First-principles data

K2 O6 Ta1 Zr1 (Fm-3m) was studied in PBEsol (remark: doubtful), where its resistivity ρ at 300 K equals 38.6 micro-ohm cm.

Al2 As6 Ga3 In1 (Pmm2) was studied in r²SCAN+D4+SOC, where its calculated bandgap energy equals 0.96 eV.

Within rVV10, HfZrTiO6 (P3m1) is found to have a softest optical mode frequency at q = 0 (negative if unstable) of -242.4 1/cm.

Within r²SCAN+rVV10, La1 Lu1 Nb2 O8 (Cm) ((001) plane strained biaxially by -1%) is found to have an energy relative to the unstrained structure of 2.009 meV/atom and a mean in-plane stress σ∥ (positive = tensile) of -2.443 GPa.